Calculations on CuAg8 in P-31m with r²SCAN yield an interband ε2 (0.5 eV) of 6.6, an interband ε2 (0.75 eV) of 1.6, an interband ε2 (1 eV) of 0.59, an interband ε2 (1.25 eV) of 0.29, an interband ε2 (1.5 eV) of 0.17 and an interband ε2 (2 eV) of 0.15.
Calculations on BaZnSn in P-6m2 with r²SCAN yield an interband ε2 (0.5 eV) of 7.8, an interband ε2 (0.75 eV) of 3.0, an interband ε2 (1 eV) of 10, an interband ε2 (1.25 eV) of 28, an interband ε2 (1.5 eV) of 25 and an interband ε2 (2 eV) of 9.1.
With r²SCAN, we obtain for YNb2B6 in P6/mmm an interband ε2 (3 eV) of 14 and an interband ε2 (5 eV) of 9.1.
Calculations on Y3Ag5Al6 in Immm with r²SCAN yield an interband ε2 (0.5 eV) of 56, an interband ε2 (0.75 eV) of 50, an interband ε2 (1 eV) of 42, an interband ε2 (1.25 eV) of 30, an interband ε2 (1.5 eV) of 27 and an interband ε2 (2 eV) of 21.
Calculations on Ti4NbIn3 in I4/mmm with r²SCAN yield an interband ε2 (0.5 eV) of 52, an interband ε2 (0.75 eV) of 37, an interband ε2 (1 eV) of 36, an interband ε2 (1.25 eV) of 36, an interband ε2 (1.5 eV) of 34 and an interband ε2 (2 eV) of 27.
Calculations on ScGa in Pm-3m with r²SCAN yield an interband ε2 (3 eV) of 16 and an interband ε2 (5 eV) of 9.0.
Calculations on Hf6In2N in Fm-3m with r²SCAN yield an interband ε2 (3 eV) of 15 and an interband ε2 (5 eV) of 9.1.
With r²SCAN, we obtain for Ba3InGaGe2 in Imm2 an interband ε2 (0.5 eV) of 6.8, an interband ε2 (0.75 eV) of 7.2, an interband ε2 (1 eV) of 13, an interband ε2 (1.25 eV) of 12, an interband ε2 (1.5 eV) of 12 and an interband ε2 (2 eV) of 15.